{"compound": "the reaction Al(C2H5)3* → Al(C2H5)2* + C2H5* on Al/Cu-terminated η2-CuAl(001) (axes b < c < a)", "method": "harmonic transition-state theory on optB88-vdW//rev-vdW-DF2", "remark": "the same calculation in rev-vdW-DF2 missed its lab check on barriers; the saddle has no imaginary mode on a rigid slab", "log10 of the forward rate constant in s⁻¹ (200 °C)": 11.9, "log10 of the forward rate constant in s⁻¹ (300 °C)": 12.0, "log10 of the forward rate constant in s⁻¹ (400 °C)": 12.0, "log10 of the backward rate constant in s⁻¹ (300 °C, per site at unit coverages)": 8.0, "log10 of the reaction probability per collision from the gas (300 °C)": 0.0}
{"compound": "the reaction AlFI2* → AlFI* + I* on Al-terminated NiAl(100)", "method": "harmonic transition-state theory on r²SCAN+rVV10//rev-vdW-DF2", "remark": "the same calculation in rev-vdW-DF2 missed its lab check on barriers; no saddle, as the path falls straight to the products", "log10 of the forward rate constant in s⁻¹ (200 °C)": 13.0, "log10 of the forward rate constant in s⁻¹ (300 °C)": 13.1, "log10 of the forward rate constant in s⁻¹ (400 °C)": 13.1, "log10 of the backward rate constant in s⁻¹ (300 °C, per site at unit coverages)": 11.4, "log10 of the reaction probability per collision from the gas (300 °C)": 0.0}
{"compound": "the reaction C2H5* → CH3CH* + H* on Si/Ti-terminated C54-TiSi2(131) (axes a < b < c)", "method": "harmonic transition-state theory on r²SCAN+rVV10//rev-vdW-DF2", "remark": "the same calculation in rev-vdW-DF2 missed its lab check on barriers", "log10 of the forward rate constant in s⁻¹ (200 °C)": 6.0, "log10 of the forward rate constant in s⁻¹ (300 °C)": 7.1, "log10 of the forward rate constant in s⁻¹ (400 °C)": 8.0, "log10 of the backward rate constant in s⁻¹ (300 °C, per site at unit coverages)": 5.5}
{"compound": "BH3(ads) → BH2(ads) + H(ads) on Mo(321) at an I precoverage of 6.3 nm⁻²", "system": "1.11 nm² cell", "method": "harmonic transition-state theory on rev-vdW-DF2", "remark": "this method missed its lab check on clean surfaces' barriers", "log10 of the forward rate constant in s⁻¹ (200 °C)": 11.9, "log10 of the forward rate constant in s⁻¹ (300 °C)": 12.1, "log10 of the forward rate constant in s⁻¹ (400 °C)": 12.3, "log10 of the backward rate constant in s⁻¹ (300 °C, per site at unit coverages)": 7.0}
{"compound": "dissociation of adsorbed Al(CH3)3Br into adsorbed Al(CH3)3 and Br on the C-covered, Al-terminated Al3Ta(110) surface (8.6 C nm⁻²)", "system": "1.4 nm² cell", "method": "harmonic transition-state theory on RPBE//rev-vdW-DF2", "remark": "the surface itself rearranges; the layer rearranges into a lower form than its reference; the layer has a lower arrangement that the search missed; counts from the reactant's rearranged layer; may include a further rebuilding of the surface", "log10 of the forward rate constant in s⁻¹ (200 °C)": 4.1, "log10 of the forward rate constant in s⁻¹ (300 °C)": 5.8, "log10 of the forward rate constant in s⁻¹ (400 °C)": 7.0}
{"compound": "step Ir(cyclo-CCH2CH2CHCHCH2CH2CH)(MeCp)* → Ir(MeCp)* + cyclo-CCH2CH2CHCHCH2CH2CH* on Ir(111)", "method": "harmonic transition-state theory on rev-vdW-DF2", "remark": "this method missed its lab check on barriers; an adsorbate's ring lies on the surface, and has nearly left its metal; only an estimate, as no saddle converged", "log10 of the forward rate constant in s⁻¹ (200 °C)": -4.5, "log10 of the forward rate constant in s⁻¹ (300 °C)": -1.2, "log10 of the forward rate constant in s⁻¹ (400 °C)": 1.1}
{"compound": "the reaction Si3H8* → SiH3SiHSiH3* + H* on Ni/Si-terminated NiSi(111) precovered with 1.9 (Cp) per nm²", "system": "1.54 nm² cell", "method": "harmonic transition-state theory on r²SCAN+rVV10//rev-vdW-DF2", "remark": "the same calculation in rev-vdW-DF2 missed its lab check on clean surfaces' barriers; the saddle has no imaginary mode on a rigid slab; getting through the layer probably has a higher barrier", "log10 of the forward rate constant in s⁻¹ (200 °C)": 13.0, "log10 of the forward rate constant in s⁻¹ (300 °C)": 12.8, "log10 of the forward rate constant in s⁻¹ (400 °C)": 12.6, "log10 of the backward rate constant in s⁻¹ (300 °C, per site at unit coverages)": -0.2, "log10 of the reaction probability per collision from the gas (300 °C, if the layer doesn't block it)": 0.0}
{"compound": "reaction SiH4* + Cl* → SiH3* + HCl* on Si-terminated CoSi2(111) precovered with 9.9 Cl per nm²", "system": "1.12 nm² cell", "method": "harmonic transition-state theory on rev-vdW-DF2", "remark": "this method missed its lab check on clean surfaces' barriers; the surface itself rearranges; the layer rearranges into a lower form than its reference; the layer has a lower arrangement that the search missed; the barrier may be too high, as the path starts above the reactants' lowest state; the layer rearranges into a higher form than its reference, and a lower one may exist; may include a further rebuilding of the surface", "log10 of the forward rate constant in s⁻¹ (200 °C, per site at unit coverages)": -17.8, "log10 of the forward rate constant in s⁻¹ (300 °C, per site at unit coverages)": -12.9, "log10 of the forward rate constant in s⁻¹ (400 °C, per site at unit coverages)": -9.5}
{"compound": "the reaction Al(N(CH3)2)2* + RuCl4* → Al(N(CH3)2)2Cl* + RuCl3* on Al/Ru-terminated RuAl(110)", "method": "harmonic transition-state theory on rev-vdW-DF2", "remark": "this method missed its lab check on barriers", "log10 of the forward rate constant in s⁻¹ (200 °C, per site at unit coverages)": 9.0, "log10 of the forward rate constant in s⁻¹ (300 °C, per site at unit coverages)": 9.8, "log10 of the forward rate constant in s⁻¹ (400 °C, per site at unit coverages)": 10.3, "log10 of the backward rate constant in s⁻¹ (300 °C, per site at unit coverages)": 8.9}
{"compound": "*CH3 + *O → *CH2 + *OH on Rh(100)", "method": "harmonic transition-state theory on RPBE//rev-vdW-DF2", "log10 of the forward rate constant in s⁻¹ (200 °C, per site at unit coverages)": 2.9, "log10 of the forward rate constant in s⁻¹ (300 °C, per site at unit coverages)": 4.5, "log10 of the forward rate constant in s⁻¹ (400 °C, per site at unit coverages)": 5.6, "log10 of the backward rate constant in s⁻¹ (300 °C, per site at unit coverages)": 2.8}
{"compound": "reaction CuCl* → Cu* + Cl* on Al/Cu-terminated θ-CuAl2(101)", "method": "harmonic transition-state theory on r²SCAN+rVV10//rev-vdW-DF2", "remark": "the same calculation in rev-vdW-DF2 missed its lab check on barriers; it probably has a faster way to split", "log10 of the forward rate constant in s⁻¹ (200 °C)": 11.8, "log10 of the forward rate constant in s⁻¹ (300 °C)": 11.9, "log10 of the forward rate constant in s⁻¹ (400 °C)": 12.0, "log10 of the backward rate constant in s⁻¹ (300 °C, per site at unit coverages)": 10.2, "log10 of the reaction probability per collision from the gas (300 °C)": 0.0}
{"compound": "reaction HCOOH* → HCO* + OH* on Ru(0001) precovered with 1.9 (MeCp) per nm²", "system": "1.59 nm² cell", "method": "harmonic transition-state theory on optB88-vdW//rev-vdW-DF2", "remark": "the same calculation in rev-vdW-DF2 missed its lab check on clean surfaces' barriers", "log10 of the forward rate constant in s⁻¹ (200 °C)": 9.5, "log10 of the forward rate constant in s⁻¹ (300 °C)": 9.9, "log10 of the forward rate constant in s⁻¹ (400 °C)": 10.3}
{"compound": "the reaction ZrCpCl2* + Al(CH3)2Cl2* → Zr(CH3)CpCl2* + Al(CH3)Cl2* on Al-terminated D023-ZrAl3(110)", "method": "harmonic transition-state theory on rev-vdW-DF2", "remark": "this method missed its lab check on barriers", "log10 of the forward rate constant in s⁻¹ (200 °C, per site at unit coverages)": -5.7, "log10 of the forward rate constant in s⁻¹ (300 °C, per site at unit coverages)": -2.6, "log10 of the forward rate constant in s⁻¹ (400 °C, per site at unit coverages)": -0.4, "log10 of the backward rate constant in s⁻¹ (300 °C, per site at unit coverages)": -1.1}
{"compound": "the reaction Mo(NH3)P(PF3)2* → MoP(PF3)2* + NH3* on Mo/N-terminated β-Mo2N(001)", "method": "harmonic transition-state theory on optB88-vdW//rev-vdW-DF2", "remark": "the same calculation in rev-vdW-DF2 missed its lab check on barriers", "log10 of the forward rate constant in s⁻¹ (200 °C)": 2.0, "log10 of the forward rate constant in s⁻¹ (300 °C)": 3.9, "log10 of the forward rate constant in s⁻¹ (400 °C)": 5.3}
{"compound": "elementary step HfBr4* + H* → HfBr3* + HBr* on Hf/N-terminated HfN(100)", "method": "harmonic transition-state theory on r²SCAN+rVV10//rev-vdW-DF2", "remark": "the same calculation in rev-vdW-DF2 missed its lab check on barriers; freeing the products takes more than this barrier; a reactant or product has no intact minimum", "log10 of the forward rate constant in s⁻¹ (200 °C, per site at unit coverages)": -24.6, "log10 of the forward rate constant in s⁻¹ (300 °C, per site at unit coverages)": -17.9, "log10 of the forward rate constant in s⁻¹ (400 °C, per site at unit coverages)": -13.2}
{"compound": "dissociation of adsorbed SiH3Cl into adsorbed SiH2Cl and H on the Br-covered, Si-terminated Mo3Si(110) surface (7.4 Br nm⁻²)", "system": "1.35 nm² cell", "method": "harmonic transition-state theory on optB88-vdW//rev-vdW-DF2", "remark": "the same calculation in rev-vdW-DF2 missed its lab check on clean surfaces' barriers; the layer rearranges into a higher form than its reference, and a lower one may exist", "log10 of the forward rate constant in s⁻¹ (200 °C)": 0.2, "log10 of the forward rate constant in s⁻¹ (300 °C)": 2.1, "log10 of the forward rate constant in s⁻¹ (400 °C)": 3.4, "log10 of the backward rate constant in s⁻¹ (300 °C, per site at unit coverages)": 9.9, "log10 of the reaction probability per collision from the gas (300 °C, if the layer doesn't block it)": -10.0}
{"compound": "reaction Zr(MeCp)2* → Zr(cyclo[C(CH2)CHCHCHCH])(MeCp)* + H* on Si-terminated ZrSi2(021) (axes c < a < b)", "method": "harmonic transition-state theory on r²SCAN+rVV10//rev-vdW-DF2", "remark": "the same calculation in rev-vdW-DF2 missed its lab check on barriers", "log10 of the forward rate constant in s⁻¹ (200 °C)": -0.3, "log10 of the forward rate constant in s⁻¹ (300 °C)": 1.8, "log10 of the forward rate constant in s⁻¹ (400 °C)": 3.3, "log10 of the backward rate constant in s⁻¹ (300 °C, per site at unit coverages)": -2.1}
{"compound": "reaction Ta(CH3C(CH2)(CH3)N)(N(CH3)2)3* → Ta(N(CH3)2)3* + CH3C(CH2)(CH3)N* on N-terminated ε-TaN(10-11)", "method": "harmonic transition-state theory on r²SCAN+rVV10//rev-vdW-DF2", "remark": "the same calculation in rev-vdW-DF2 missed its lab check on barriers", "log10 of the forward rate constant in s⁻¹ (200 °C)": -3.9, "log10 of the forward rate constant in s⁻¹ (300 °C)": -1.0, "log10 of the forward rate constant in s⁻¹ (400 °C)": 1.1, "log10 of the backward rate constant in s⁻¹ (300 °C, per site at unit coverages)": -12.3}
{"compound": "CoCl2* + H* → CoCl* + HCl* on Al/Co-terminated CoAl(110) with 6.6 H/nm² precoverage", "system": "0.91 nm² cell", "method": "harmonic transition-state theory on optB88-vdW//rev-vdW-DF2", "remark": "the same calculation in rev-vdW-DF2 missed its lab check on clean surfaces' barriers; only an estimate, as no saddle converged", "log10 of the forward rate constant in s⁻¹ (200 °C, per site at unit coverages)": -0.2, "log10 of the forward rate constant in s⁻¹ (300 °C, per site at unit coverages)": 2.3, "log10 of the forward rate constant in s⁻¹ (400 °C, per site at unit coverages)": 4.0, "log10 of the backward rate constant in s⁻¹ (300 °C, per site at unit coverages)": 10.8}
{"compound": "reaction SiH4* → SiH3* + H* on Si-terminated MnP-type RhSi(011) (axes b < a < c) precovered with 4.4 PF3 per nm²", "system": "1.58 nm² cell", "method": "harmonic transition-state theory on rev-vdW-DF2", "remark": "this method missed its lab check on clean surfaces' barriers; an adsorbed state may be short-lived; it may split as it lands; no saddle was found on the path", "log10 of the forward rate constant in s⁻¹ (200 °C)": 11.3, "log10 of the forward rate constant in s⁻¹ (300 °C)": 11.4, "log10 of the forward rate constant in s⁻¹ (400 °C)": 11.4}
{"compound": "reaction Si2H6* → SiH3SiH2* + H* on Si-terminated tetragonal MoSi2(112) precovered with 3.6 (Cp) per nm²", "system": "1.65 nm² cell", "method": "harmonic transition-state theory on optB88-vdW//rev-vdW-DF2", "remark": "the same calculation in rev-vdW-DF2 missed its lab check on clean surfaces' barriers; the layer rearranges into a higher form than its reference, and a lower one may exist; the search may have missed a lower arrangement of the layer", "log10 of the forward rate constant in s⁻¹ (200 °C)": -0.5, "log10 of the forward rate constant in s⁻¹ (300 °C)": 1.5, "log10 of the forward rate constant in s⁻¹ (400 °C)": 2.9, "log10 of the backward rate constant in s⁻¹ (300 °C, per site at unit coverages)": 4.5, "log10 of the reaction probability per collision from the gas (300 °C, if the layer doesn't block it)": -10.2}
{"compound": "H elimination from adsorbed cyclo[CCHCHCHCH] to adsorbed cyclo[CCCHCHCH] plus adsorbed H on the Al-terminated Ni2Al3(10-11) surface", "method": "harmonic transition-state theory on r²SCAN+rVV10//rev-vdW-DF2", "remark": "the same calculation in rev-vdW-DF2 missed its lab check on barriers; the barrier may be far too high, as the path may not begin at the reactant's lowest pose", "log10 of the forward rate constant in s⁻¹ (200 °C)": 0.6, "log10 of the forward rate constant in s⁻¹ (300 °C)": 2.8, "log10 of the forward rate constant in s⁻¹ (400 °C)": 4.4, "log10 of the backward rate constant in s⁻¹ (300 °C, per site at unit coverages)": -2.8}
{"compound": "elementary step cyclo[CCCHCHCHCH]* ⟶ CCHCHCHCHC* on the Si-terminated (110) facet of Mo5Si3", "method": "harmonic transition-state theory on RPBE//rev-vdW-DF2", "log10 of the forward rate constant in s⁻¹ (200 °C)": -4.2, "log10 of the forward rate constant in s⁻¹ (300 °C)": -1.0, "log10 of the forward rate constant in s⁻¹ (400 °C)": 1.2, "log10 of the backward rate constant in s⁻¹ (300 °C)": 7.4}
{"compound": "reaction CoCp2* → Co(Cp)* + (Cp)* on Co/Si-terminated CoSi(100)", "method": "harmonic transition-state theory on RPBE//rev-vdW-DF2", "remark": "the path may rise further; only an estimate, as no saddle converged", "log10 of the forward rate constant in s⁻¹ (200 °C)": -2.9, "log10 of the forward rate constant in s⁻¹ (300 °C)": -0.1, "log10 of the forward rate constant in s⁻¹ (400 °C)": 1.9, "log10 of the backward rate constant in s⁻¹ (300 °C, per site at unit coverages)": -10.2, "log10 of the reaction probability per collision from the gas (300 °C)": -16.5}
{"compound": "dissociation of adsorbed cyclopentadienylaluminium dichloride into adsorbed AlCpCl and an adsorbed Cl atom on the (110) surface of Al/Ir-terminated IrAl", "method": "harmonic transition-state theory on RPBE//rev-vdW-DF2", "remark": "an adsorbate's ring lies on the surface, and has nearly left its metal; the saddle has no imaginary mode on a rigid slab", "log10 of the forward rate constant in s⁻¹ (200 °C)": 7.8, "log10 of the forward rate constant in s⁻¹ (300 °C)": 8.6, "log10 of the forward rate constant in s⁻¹ (400 °C)": 9.2, "log10 of the backward rate constant in s⁻¹ (300 °C, per site at unit coverages)": 8.0}
{"compound": "surface reaction SiH3N(CH3)2(a) → SiH2N(CH3)2(a) + H(a) on the Si termination of TaSi2(10-12) in the presence of 11.8 preadsorbed Si atoms per nm²", "system": "1.53 nm² cell", "method": "harmonic transition-state theory on optB88-vdW//rev-vdW-DF2", "remark": "the same calculation in rev-vdW-DF2 missed its lab check on clean surfaces' barriers; the saddle has no imaginary mode on a rigid slab; may be too fast, as any rise to the separated fragments isn't counted", "log10 of the forward rate constant in s⁻¹ (200 °C)": 4.7, "log10 of the forward rate constant in s⁻¹ (300 °C)": 5.9, "log10 of the forward rate constant in s⁻¹ (400 °C)": 6.8, "log10 of the reaction probability per collision from the gas (300 °C)": -2.9}